When Cr adatom on a freestanding 2H-MoS2 monolayer is calculated with HSE06 hybrid DFT (remark: such values missed their lab check), the transition level ε(+1/0) measured from the VBM is 1.61 eV, the transition level ε(+1/0) measured down from the CBM is 0.61 eV and the CTL (+1/0) w.r.t. vacuum is -4.77 eV.
We ran r²SCAN with HSE06 band edges on Ba on Zr's site in monoclinic ZrO2 (P21/c) (remark: a charge may not be stable; the carriers may be the host's own; the host's gap may be too narrow; the carriers probably lie mostly on the host's atoms) and found that its transition level ε(+2/+1) measured from the VBM is 0.16 eV and its transition level ε(+2/+1) measured down from the CBM is 5.04 eV.
When a V_Se+V_Se pair on adjacent sites of one surface sublayer in unsupported monolayer 1T-HfSe2 is calculated with rev-vdW-DF2 (remark: a shallow level, mostly set by the cell's size; depends on the cell's size; an unsure charge correction; such values missed their lab check), the transition level ε(+2/+1) measured from the VBM is 0.10 eV, the transition level ε(+2/+1) measured down from the CBM is 0.47 eV and the CTL (+2/+1) w.r.t. vacuum is -5.60 eV.
When an extra Bi atom in organosilicate glass (SiCOH) with CH2 as a quarter of its bridges (mean over cells' lowest sites) is calculated with HSE06 on r²SCAN geometries (remark: not checked against measurements; the glass is a bond-switching model; inside a band), the transition level ε(+3/+2) measured from the VBM is -0.05 eV.